First-principles data

Sr₇Ge₆ (space group Pnma, orthorhombic) | r²SCAN | K_0 37 GPa
PdMo₃V₄ (space group P4/mmm, tetragonal) | r²SCAN | K_0 231 GPa
SrTe₂ (space group Pnma, orthorhombic) | r2SCAN+rVV10 | K_0 40 GPa
Ga₂Fe₂LaB (space group P4/mmm, tetragonal) | r²SCAN | K_0 105 GPa
C₁₄H₈Cl₂ (space group P1̄, triclinic) | r2SCAN+rVV10 | K_0 13 GPa
CoFe₆Si (space group P4/mmm, tetragonal) | r²SCAN | K_0 182 GPa
MnMg₅O₆ (space group C2/m, monoclinic) | r2SCAN+U | K_0 165 GPa
IrZnAsO₆ (space group P3̄1c, trigonal) | r²SCAN | K_0 161 GPa
V₂HfMgO₆ (space group P1, triclinic) | r2SCAN+U | K_0 191 GPa
Ti₂Y₂Ge₂N (space group I4/mmm, tetragonal) | r²SCAN | K_0 106 GPa
CuMgP (space group P4/nmm, tetragonal) | r²SCAN | K_0 100 GPa
Fe₃TaHf₂ (space group P4/mmm, tetragonal) | r²SCAN | K_0 176 GPa